DFT results

Compound; Space group; System; Functional; Remark; Result; lab value
La2ScSi2; P4/mbm; -; DFT-r2SCAN; -; volume 25.6 Å^3/atom; -
monoclinic BiSrO3; -; -; DFT-r2SCAN; -; "shear modulus G 56 GPa; Young's modulus 145 GPa"; -
GeTe; Cmcm; (010) surface; r²SCAN+D4; -; work function φ 4.52 eV; GeTe (R3m): work function 4.8 eV (2e+20 carriers per cm³, p-type, from Al-Al2O3-GeTe junction, tunnelling)
alpha-tungsten monoboride; I41/amd; -; RPBE; -; DFT-RPBE adsorption energy E_ads of H -0.406 eV; -
MgAg2SiTe4; I-42m; Mn atom occupying a Si lattice site; the study of a defect (r²SCAN+rVV10, along one configuration coordinate); -; defect luminescence FWHM at room temperature 0.16 eV; -
La2(CN2)NCl; Cmmm; -; DFT-HSE06; -; calculated minimum vertical gap between the valence and conduction bands 3.43 eV; -
clinoenstatite (magnesium metasilicate); -; (1 1 0)-oriented surface; DFT-r2SCAN; -; specific surface energy 1.11 J m-2; -
Ir3Si5; P21/c; Al atom occupying a Si lattice site; a hydrogen-like model (on r²SCAN's band mass); a hydrogen-like estimate; "energy separation between the deepest defect level and the nearest band edge 0.01 eV; acceptor ionization energy 0.01 eV"; -